First-principles data

## palladium (R-3m)
DFT-PBEsol results
lowest optical phonon frequency at Γ (imaginary shown as negative): 67.68 cm^-1